First-principles data

## clean W(110) surface, reaction Mo(NMe2)4 → Mo(NMe2)3* + NMe2* (Mo(NMe2)4 = tetrakis(dimethylamido)molybdenum) at a full inhibitor layer of acetylacetone (enol) (bound by Hacac → C5H7O2* + ½ H2; 2.7 per nm²), less one molecule per cell,, at a gas pressure of 10 Pa, in a 1.48 nm² simulation cell
transition-state theory on rev-vdW-DF2//r²SCAN+rVV10 results
remark: not checked against measurements; from a constrained structure, not a true saddle; its electronic state is in doubt; the product can fall back, so it assumes a further step that takes 1 s; the top may be a constrained point on the way into the layer; with estimated vibrations
log10 of the net rate per site in s⁻¹ at 150 °C, for this reaction in the absence of competing ones: -19.2
log10 of the net rate per site in s⁻¹ at 250 °C, for this reaction in the absence of competing ones: -19.0
log10 of the net rate per site in s⁻¹ at 350 °C, for this reaction in the absence of competing ones: -18.8

## amorphous SiO2 with 4.1 OH per nm², reaction Ru(chd)(CO)3 → Ru(chd)(CO)2* + CO (Ru(chd)(CO)3 = tricarbonyl(1,3-cyclohexadiene)ruthenium) at a full inhibitor layer of bis(dimethylamino)dimethylsilane (bound by SiMe2(NMe2)2 + H* → SiC4H12N* + C2H7N; 2.1 per nm²), 1.45 nm² cell, gas at 10 Pa
transition-state theory on r²SCAN+rVV10 results
remark: not checked against measurements; one patch of a glass that a learned potential made; the slab has a lower form; with estimated vibrations
log10 of the net rate per site in s⁻¹ at 150 °C, for this reaction in the absence of competing ones: -18.7
log10 of the net rate per site in s⁻¹ at 250 °C, for this reaction in the absence of competing ones: -15.2
log10 of the net rate per site in s⁻¹ at 350 °C, for this reaction in the absence of competing ones: -12.7

## β-Si3N4(0001) with 6.0 OH and 6.0 NH per nm², reaction MoO2Br2 → MoO2Br2(HO)* (in which the surface's Si-O bond parts, with what it took from the surface in brackets), 1.50 nm² cell, gas at 10 Pa
transition-state theory on HSE06-D3(BJ)//r²SCAN+rVV10 results
remark: r2SCAN+rVV10 missed its lab check on sticking probabilities; the product can fall back, so it assumes a further step that takes 1 s; the slab has a lower form; with estimated vibrations
log10 of the net rate per site in s⁻¹ at 150 °C, for this reaction in the absence of competing ones: -8.8
log10 of the net rate per site in s⁻¹ at 250 °C, for this reaction in the absence of competing ones: -7.4
log10 of the net rate per site in s⁻¹ at 350 °C, for this reaction in the absence of competing ones: -8.0
log10 of the net rate per site in s⁻¹ at 450 °C, for this reaction in the absence of competing ones: -8.7

## bare Ru(0001), reaction Hf(NMe2)4 → C8H23HfN4* + H* (by C-H scission; Hf(NMe2)4 = tetrakis(dimethylamido)hafnium) at a full inhibitor layer of C6H6 (bound by C6H6 → C6H6*; 2.5 per nm²), 1.57 nm² cell, gas at 10 Pa
transition-state theory on optB88-vdW//r²SCAN+rVV10 results
remark: not checked against measurements; assumes that the H is carried off; includes a rearrangement of the surface; the inhibitors move aside, over an unknown barrier; with estimated vibrations
log10 of the net rate per site in s⁻¹ at 150 °C, for this reaction in the absence of competing ones: -12.2
log10 of the net rate per site in s⁻¹ at 250 °C, for this reaction in the absence of competing ones: -11.1
log10 of the net rate per site in s⁻¹ at 350 °C, for this reaction in the absence of competing ones: -10.4

## amorphous HfO2 with 6.7 OH per 100 Å² of surface, reaction O-[C3H7Cl2Si]* + HfCp(NMe2)3 → O-Hf(C5H5)(NMe2)2* + [C3H7Cl2Si]NMe2 (HfCp(NMe2)3 = (cyclopentadienyl)tris(dimethylamido)hafnium) at a full inhibitor layer of trichloro(propyl)silane (bound by Si(nPr)Cl3 + H* → SiC3H7Cl2* + HCl; 2.5 per nm²), at a gas pressure of 10 Pa, in a 1.19 nm² simulation cell
transition-state theory on r²SCAN+rVV10 results
remark: not checked against measurements; from a constrained structure, not a true saddle; one patch of a glass that a learned potential made; the final products' energy is unknown; with estimated vibrations
log10 of the net rate per site in s⁻¹ at 150 °C, for this reaction in the absence of competing ones: -42.0
log10 of the net rate per site in s⁻¹ at 250 °C, for this reaction in the absence of competing ones: -35.3
log10 of the net rate per site in s⁻¹ at 350 °C, for this reaction in the absence of competing ones: -30.8

## clean Mo(110) surface, reaction MoO2Cl2 → MoOCl2* + O* at a full inhibitor layer of N,N-dimethylaniline (bound by PhNMe2 → C8H10N* + ½ H2; 2.0 per nm²), at a gas pressure of 10 Pa, in a 1.54 nm² simulation cell
transition-state theory on r²SCAN+rVV10 results
remark: not checked against measurements; an unconfirmed saddle; the product can fall back, so it assumes a further step that takes 1 s; with estimated vibrations
log10 of the net rate per site in s⁻¹ at 250 °C, for this reaction in the absence of competing ones: -5.3
log10 of the net rate per site in s⁻¹ at 400 °C, for this reaction in the absence of competing ones: -4.1
log10 of the net rate per site in s⁻¹ at 550 °C, for this reaction in the absence of competing ones: -3.4

## amorphous Al2O3 with 7.2 OH per 100 Å² of surface, reaction C5H7O2* + H2 → Hacac + H* at a full inhibitor layer of acetylacetone (enol) (bound by Hacac + OH* → C5H7O2* + H2O; 3.6 per nm²), at a gas pressure of 10 Pa, in a 1.11 nm² simulation cell
transition-state theory on ωB97M-V//r²SCAN+rVV10 results
remark: r2SCAN+rVV10 missed its lab check on layers' densities and losses; one patch of a glass that a learned potential made; the loss may only thin the layer; the slab has a lower form
log10 of the net rate per site in s⁻¹ at 150 °C, for this reaction in the absence of competing ones: -18.7
log10 of the net rate per site in s⁻¹ at 250 °C, for this reaction in the absence of competing ones: -14.3
log10 of the net rate per site in s⁻¹ at 350 °C, for this reaction in the absence of competing ones: -11.6
log10 of the net rate per site in s⁻¹ at 450 °C, for this reaction in the absence of competing ones: -9.6